Calculated properties

We ran r2SCAN-D4//rev-vdW-DF2 on solid Cr(C8H10O2)(CO)3 (C8H10O2 has SMILES COc1cccc(OC)c1) (molecular crystal, space group Pnma, Z = 8) (remark: the same calculation in rev-vdW-DF2 missed its lab check on differences between like compounds; melting and decomposition are ignored; this method overstates metal-organics' vapor pressures, on average over tenfold; the volume may be wrong, to judge by measurements) and found that its log10 of the vapor pressure in Pa (25 °C) is -3.1, its log10 of the vapor pressure in Pa (100 °C) is 0.9, its log10 of the vapor pressure in Pa (150 °C) is 2.7, its log10 of the vapor pressure in Pa (200 °C) is 4.2 and its sublimation temperature at a vapor pressure of 1 Torr is 405 K. When Mn(C$_{11}$H$_{12}$N)(CO)$_3$(s) (molecular solid, space group: P$\bar{1}$, formula units per primitive cell: 2) is calculated with r2SCAN-D4//rev-vdW-DF2 (remark: the same calculation in rev-vdW-DF2 missed its lab check on differences between like compounds; melting and decomposition are ignored; this method overstates metal-organics' vapor pressures, on average over tenfold), the log10 of the vapor pressure in Pa (25 °C) is -1.4, the log10 of the vapor pressure in Pa (75 °C) is 1.2, the log10 of the vapor pressure in Pa (125 °C) is 3.1, the log10 of the vapor pressure in Pa (175 °C) is 4.6 and the sublimation temperature at a vapor pressure of 1 Torr is 370 K. When solid Ni(tmeda)(acac)2 (molecular crystal, space group Pc, 2 formula units per primitive cell) is calculated with PBE0-D4//rev-vdW-DF2 (remark: the same calculation in rev-vdW-DF2 missed its lab check on differences between like compounds; melting and decomposition are ignored; this method overstates metal-organics' vapor pressures, on average over tenfold), the log10 of the vapor pressure in Pa (25 °C) is 1.0, the log10 of the vapor pressure in Pa (50 °C) is 2.4, the log10 of the vapor pressure in Pa (100 °C) is 4.5, the log10 of the vapor pressure in Pa (150 °C) is 6.1 and the sublimation temperature at a vapor pressure of 1 Torr is 318 K. When solid-state Pb(C$_4$H$_{10}$NS)$_2$ (C$_4$H$_{10}$NS ≡ CN(C)CC[S-] in SMILES) (molecular P212121 phase with a 4-formula-unit primitive cell) is calculated with r2SCAN-D4//rev-vdW-DF2 (remark: the same calculation in rev-vdW-DF2 missed its lab check on differences between like compounds; melting and decomposition are ignored; this method overstates metal-organics' vapor pressures, on average over tenfold), the log10 of the vapor pressure in Pa (25 °C) is -3.8, the log10 of the vapor pressure in Pa (125 °C) is 1.3, the log10 of the vapor pressure in Pa (175 °C) is 2.9, the log10 of the vapor pressure in Pa (225 °C) is 4.3 and the sublimation temperature at a vapor pressure of 1 Torr is 422 K. When solid Zr(C11H19O2)4 (C11H19O2 has SMILES CC(C)C(=O)C=C([O-])CC(C)(C)C) (molecular crystal, SG C2/c, 2 f.u./primitive cell, hypothetical packing modeled on the Hf analog) is calculated with rev-vdW-DF2 (remark: this method missed its lab check on differences between like compounds; melting and decomposition are ignored; this method overstates metal-organics' vapor pressures, on average over tenfold; a very soft mode may overstate the entropy and pressure; this functional's sublimation energies depend on the pseudopotentials), the log10 of the vapor pressure in Pa (25 °C) is -13.1, the log10 of the vapor pressure in Pa (200 °C) is -0.1, the log10 of the vapor pressure in Pa (250 °C) is 2.0, the log10 of the vapor pressure in Pa (300 °C) is 3.7 and the sublimation temperature at a vapor pressure of 1 Torr is 528 K. When solid Li2(diglyme)(hfac)2(H2O) (molecular crystal, P$\bar{1}$, Z = 2 (primitive cell), ordered model of the disordered structure) is calculated with PBE0-D4//rev-vdW-DF2 (remark: the same calculation in rev-vdW-DF2 missed its lab check on differences between like compounds; melting and decomposition are ignored; this method overstates metal-organics' vapor pressures, on average over tenfold; a very soft mode may overstate the entropy and pressure), the log10 of the vapor pressure in Pa (25 °C) is -4.1, the log10 of the vapor pressure in Pa (150 °C) is 3.3, the log10 of the vapor pressure in Pa (200 °C) is 5.1, the log10 of the vapor pressure in Pa (250 °C) is 6.6 and the sublimation temperature at a vapor pressure of 1 Torr is 397 K. We ran PBE0-D4//rev-vdW-DF2 on solid Cr(C7H5F3)(C7H5N) (C7H5F3 has SMILES FC(F)(F)c1ccccc1, C7H5N has SMILES N#Cc1ccccc1) (molecular crystal, space group P21/c, 4 formula units per primitive cell) (remark: the same calculation in rev-vdW-DF2 missed its lab check on differences between like compounds; melting and decomposition are ignored; this method overstates metal-organics' vapor pressures, on average over tenfold) and found that its log10 of the vapor pressure in Pa (25 °C) is -0.8, its log10 of the vapor pressure in Pa (75 °C) is 1.6, its log10 of the vapor pressure in Pa (125 °C) is 3.4, its log10 of the vapor pressure in Pa (175 °C) is 4.8 and its sublimation temperature at a vapor pressure of 1 Torr is 362 K. We ran r2SCAN-D4//rev-vdW-DF2 on solid C10H20ClN2Sb (SMILES CC(C)(C)[N]1C=C[N](C(C)(C)C)[Sb]1[Cl]) (crystalline molecular solid, Pbca phase, Z = 8 per primitive cell) (remark: the same calculation in rev-vdW-DF2 missed its lab check on differences between like compounds; melting and decomposition are ignored; the crystal's bond lengths may be wrong, to judge by measurements; the molecule's bonding changes as it leaves the crystal) and found that its log10 of the vapor pressure in Pa (25 °C) is -1.2, its log10 of the vapor pressure in Pa (100 °C) is 2.3, its log10 of the vapor pressure in Pa (150 °C) is 3.9, its log10 of the vapor pressure in Pa (200 °C) is 5.1 and its sublimation temperature at a vapor pressure of 1 Torr is 370 K.